DFT results

gas-phase dissociative ionization e⁻ + MgEtCl → MgCl + C2H5⁺ + 2 e⁻ by ωB97M-V//ωB97X-D3(BJ) (remark: not checked against measurements) => minimum energy thermochemically required for the reaction at 0 K 10.48 eV
the gas-phase dissociative ionization e⁻ + Hf(NH2)2(NMe2)2 → Hf(NH2)(NMe2)2⁺ + NH2 + 2 e⁻ by B2GP-PLYP-D3(BJ)//ωB97X-D3(BJ) (remark: not checked against measurements) => minimum energy thermochemically required for the reaction at 0 K 9.96 eV
gas-phase ion-pair formation e⁻ + SnH3Me → SnH3⁺ + CH3⁻ + e⁻ by ωB97M-V//ωB97X-D3(BJ) (remark: not checked against measurements) => minimum energy thermochemically required for the reaction at 0 K 10.43 eV
the gas-phase dissociative ionization e⁻ + TiCpF2 → TiF2⁺ + Cp + 2 e⁻ by r²SCAN-D4//ωB97X-D3(BJ) (remark: not checked against measurements) => minimum energy thermochemically required for the reaction at 0 K 11.98 eV
the gas-phase dissociative electron attachment e⁻ + CuH → Cu + H⁻ by CCSD(T)//ωB97X-D3(BJ) (remark: not checked against measurements) => minimum energy thermochemically required for the reaction at 0 K 2.02 eV
the gas-phase dissociative electron attachment e⁻ + H3PO4 → HOPO2OH⁻ + H, parent molecule: phosphoric acid by ωB97M-V//ωB97X-D3(BJ) (remark: not checked against measurements) => minimum energy thermochemically required for the reaction at 0 K 0.64 eV
gas-phase electron-impact dissociative ionization e + ZnCl$_2$(C$_2$H$_4$) → ZnCl(C$_2$H$_4$)⁺ + Cl + 2e by ωB97M-V//ωB97X-D3(BJ) (remark: not checked against measurements) => minimum energy thermochemically required for the reaction at 0 K 11.04 eV
gas-phase ion-pair formation e⁻ + InMe2(Me-amd) → InMe(Me-amd)⁺ + CH3⁻ + e⁻, Me-amd: N,N'-dimethylacetamidinato by r²SCAN-D4//ωB97X-D3(BJ) (remark: not checked against measurements) => minimum energy thermochemically required for the reaction at 0 K 8.13 eV
AlCl(PH₃)⁺ formation from gas-phase AlCl₂(PH₃) (e⁻ + AlCl₂(PH₃) → AlCl(PH₃)⁺ + Cl + 2e⁻) by CCSD(T)//ωB97X-D3(BJ) (remark: not checked against measurements) => minimum energy thermochemically required for the reaction at 0 K 11.01 eV
gas-phase dissociative ionization e⁻ + TiCpCl → TiCp⁺ + Cl + 2 e⁻ by B2GP-PLYP-D3(BJ)//ωB97X-D3(BJ) (remark: not checked against measurements) => minimum energy thermochemically required for the reaction at 0 K 11.02 eV
gas-phase ion-pair formation e⁻ + Zn(allyl)Cl → Zn(allyl)⁺ + Cl⁻ + e⁻ by B2GP-PLYP-D3(BJ)//ωB97X-D3(BJ) (remark: not checked against measurements) => minimum energy thermochemically required for the reaction at 0 K 7.87 eV
gas-phase dissociative ionization e⁻ + InCl3(NHMe2) → InCl3 + HNMe2⁺ + 2 e⁻ by ωB97M-V//ωB97X-D3(BJ) (remark: not checked against measurements) => minimum energy thermochemically required for the reaction at 0 K 9.70 eV